First-principles data

When CaCH$_{2}$O$_{3}$Cl (space group C2/m) (biaxially strained by +2% in the (001) plane) is calculated with DFT (PBEsol) (remark: doubtful), the hole effective mass (harmonic mean over directions) is 3.323 m_e.
When LiBiO$_{3}$ (space group R$\bar{3}$) is calculated with mBJ, the hole effective mass (harmonic mean over directions) is 2.916 m_e.
When SnGe$_{6}$SeTe$_{6}$ (space group Cm) is calculated with DFT (PBE), the hole effective mass (harmonic mean over directions) is 0.247 m_e.
We ran GLLB-SC on tetragonal CaCl$_{2}$ and found that its hole effective mass (harmonic mean over directions) is 2.466 m_e.
When HfSnSi$_{2}$O$_{8}$ (space group Pm) (biaxially strained by +1% in the (001) plane) is calculated with AM05, the hole effective mass (harmonic mean over directions) is 1.646 m_e.
When IrHf$_{2}$NbO$_{8}$ (space group Cmm2) is calculated with DFT-LDA, the hole effective mass (harmonic mean over directions) is 1.373 m_e.
When Ga2Al5P2As5 (space group R3m) (-1.5% uniaxial strain along [1-100]) is calculated with DFT (PBE), the hole effective mass (harmonic mean over directions) is 0.214 m_e, the E$_{strain}$ is 1.812 meV atom⁻¹ and the uniaxial stress (tension positive) is -1.663 GPa.
When Ba$_{3}$In$_{2}$O$_{6}$ (space group I4/mmm) (biaxially strained by -1.6% in the (100) plane) is calculated with DFT-LDA, the hole effective mass (harmonic mean over directions) is 1.014 m_e.
We ran DFT (PBEsol) on In$_{2}$GaAl$_{3}$P$_{6}$ (space group P$\bar{4}$m2) and found that its hole effective mass (harmonic mean over directions) is 0.260 m_e.
When YSc$_{2}$N$_{3}$ (space group P4/mmm) is calculated with SCAN, the hole effective mass (harmonic mean over directions) is 0.346 m_e.
We ran DFT-LDA on GaSBr (space group Pmmn) (remark: doubtful) and found that its hole effective mass (harmonic mean over directions) is 0.650 m_e.
When LaYNb$_{2}$O$_{8}$ (space group C2) (+1.12% shear, axes [001] and [010]) is calculated with optB88-vdW (remark: doubtful), the hole effective mass (harmonic mean over directions) is 1.786 m_e.